crystal & symmetry & system & method & remark & result \\
\hline
La2Pd2O7 & #227 & - & HSE06 hybrid DFT & - & average volume per atom 13.0 A^3/atom \\
Al4InP2Sb3 & #44 & uniaxial [001] strain of +1.5%, laterally clamped & vdW-DF2 & - & theoretical direct gap Eg,dir 0.179 eV \\
Ba2PrRuO6 & #123 & uniaxially strained by +4.5% along [100] & DFT (PBEsol) & doubtful: the run may have ended in a false, metastable or unconverged electronic or spin state & average volume per atom 14.7 A^3/atom \\
GeBi2Se4 & #166 & - & PET-OMat-S (machine-learned potential) & - & GH 10.89 GPa; E_VRH 29.78 GPa; C11 64.85 GPa; C12 33.43 GPa; C13 28.98 GPa; C33 38.41 GPa \\
ZnMn2SnO6 & R3 & no spin & PBEsol+U & doubtful: it includes the strain energy of another functional's geometry & energy referenced to the solution from a ferromagnetic initial guess 3091 meV per Mn atom \\
ordered Ta1.5Nb1.5Pt & #25 & - & PET-OMat-S (machine-learned potential) & without LO-TO splitting & ω_max(Γ) 291 cm^-1 \\
LaAuS2 & #7 & - & MACE-MPA-0+D3(BJ) (machine-learned potential) & without LO-TO splitting & ω_max(Γ) 371 cm^-1 \\
Pb3Sn3S2Se4 & #164 & - & PET-OMat-S (machine-learned potential) & - & average volume per atom 27.9 A^3/atom \\